| Crystal | Symmetry | Method | Incompressibility [GPa] |
|---|---|---|---|
| intermetallic W₂CuPt | P4/mmm | PET-MAD-S 1.6 (machine-learned potential) | 246 |
| intermetallic MgLaCu₂Al | I4̄m2 | HSE | 67 |
| Sn₂GeSTe₂ | P3m1 | GGA-PBEsol | 43 |
| La₆N₄TeS | C2/m | MACE-MPA-0 (machine-learned potential) | 87 |